Simulation summary

With PBEsol, we obtain for Li₂RaGeSe₄ (space group #121) a calculated E_gap of 1.31 eV.